First-principles data

hybrid DFT (HSE06) run on InGaBi2(110) slab (#12), 4.3 Å thin film (remark: doubtful: it includes the strain energy of another functional's geometry) finished: surface energy = 0.2 J/m²
HSE06+D3 run on MgI2 (#156), freestanding sheet, 1L finished: mean distance to the nearest neighbour = 2.919 Å, height between the outermost atoms = 3.324 Å, lattice constant a = 4.157 Å
r2SCAN+rVV10 run on δ-Pd2Al3 (P-3m1), (10-10) surface, 7.3 Å film finished: surface energy = 2.1 J/m²
rVV10 run on Mo2VSnS8 (#44) finished: net moment = 0.1 μB per atom
DFT (LDA) run on NiCu4Al2 (#8) finished: density of states within about 0.2 eV of the Fermi level = 0.325 states/eV per atom
PET-MAD-S 1.6 (machine-learned potential) run on Sn3AsTe2 (#12) finished: energy of formation = -0.2 eV per atom
MACE-MPA-0 (machine-learned potential) run on Ru3NiAl6(010) slab (#38), 6.5 Å thin film finished: surface energy = 1.6 J/m²
DFT (r2SCAN) run on Ca3PBr3 (#221), Cu substituting for Ca, 4.76% Cu substitution finished: lattice constant a = 5.865 Å, change in volume per atom = -0.007 %